{"compound": "barium indium oxide", "space_group": "#25", "method": "r²SCAN", "max. phonon frequency [cm^-1]": 719, "maximum longitudinal phonon frequency at the Gamma point [cm^-1]": 713, "first moment of the normalized phonon density of states [cm^-1]": 248, "θD (from mean phonon frequency) [K]": 475, "maximum phonon gap width Δω_max [cm^-1]": 35, "vibrational energy at 0 K [meV atom⁻¹]": 46.1}
{"compound": "SrNb2O4", "space_group": "#57", "method": "r²SCAN", "max. phonon frequency [cm^-1]": 702, "maximum longitudinal phonon frequency at the Gamma point [cm^-1]": 702, "first moment of the normalized phonon density of states [cm^-1]": 366, "θD (from mean phonon frequency) [K]": 701, "maximum phonon gap width Δω_max [cm^-1]": 41, "vibrational energy at 0 K [meV atom⁻¹]": 68.0}
{"compound": "SrYCuSe2S", "space_group": "Cmcm", "method": "r²SCAN", "max. phonon frequency [cm^-1]": 304, "maximum longitudinal phonon frequency at the Gamma point [cm^-1]": 304, "first moment of the normalized phonon density of states [cm^-1]": 146, "θD (from mean phonon frequency) [K]": 280, "maximum phonon gap width Δω_max [cm^-1]": 0, "vibrational energy at 0 K [meV atom⁻¹]": 27.1}
{"compound": "Ca4GeN4", "space_group": "#14", "method": "r²SCAN", "max. phonon frequency [cm^-1]": 703, "maximum longitudinal phonon frequency at the Gamma point [cm^-1]": 703, "first moment of the normalized phonon density of states [cm^-1]": 319, "θD (from mean phonon frequency) [K]": 612, "maximum phonon gap width Δω_max [cm^-1]": 14, "vibrational energy at 0 K [meV atom⁻¹]": 59.3}
{"compound": "tetragonal strontium magnesium tungstate", "method": "r²SCAN", "max. phonon frequency [cm^-1]": 854, "first moment of the normalized phonon density of states [cm^-1]": 335, "θD (from mean phonon frequency) [K]": 642, "maximum phonon gap width Δω_max [cm^-1]": 85, "vibrational energy at 0 K [meV atom⁻¹]": 62.2, "specific isochoric heat capacity cv at T = 298 K [kJ/(kg K)]": 0.408}
{"compound": "monoclinic trilead bis(orthophosphate)", "space_group": "#15", "method": "r2SCAN+rVV10", "max. phonon frequency [cm^-1]": 1106, "maximum longitudinal phonon frequency at the Gamma point [cm^-1]": 1106, "first moment of the normalized phonon density of states [cm^-1]": 394, "θD (from mean phonon frequency) [K]": 756, "maximum phonon gap width Δω_max [cm^-1]": 327, "vibrational energy at 0 K [meV atom⁻¹]": 73.3}
{"compound": "LaBiRu2O7", "space_group": "#74", "method": "r²SCAN", "remark": "has imaginary modes; may be too low, without LO-TO splitting", "max. phonon frequency [cm^-1]": 641}
{"compound": "LaNi2AsN", "space_group": "#63", "method": "r²SCAN", "max. phonon frequency [cm^-1]": 526, "first moment of the normalized phonon density of states [cm^-1]": 205, "θD (from mean phonon frequency) [K]": 393, "maximum phonon gap width Δω_max [cm^-1]": 89, "vibrational energy at 0 K [meV atom⁻¹]": 38.1, "specific isochoric heat capacity cv at T = 298 K [kJ/(kg K)]": 0.328}